Simulation summary

Formula, System, Method, Remark, "Core-level C 1s binding-energy shift (relative to C bonded to H and 2 C in gaseous pyridine, a mean over 3 such atoms) [eV]"
(101)-oriented α-cristobalite SiO2 with 4.9 × 10¹⁴ surface F atoms/cm², "C atom (bonded to H and 2 C; one of 3 alike) of intact adsorbed pyridine, at a coverage of 0.61/nm²", HSE06 ΔSCF on r²SCAN+rVV10 geometries, not checked against measurements, 0.89